First-principles data

| crystal | symmetry | method | heat of formation [eV/atom] |
|---|---|---|---|
| orthorhombic YScPt4Zn6 | Immm, No. 71 | MACE-MPA-0 (machine-learned potential) | -0.7 |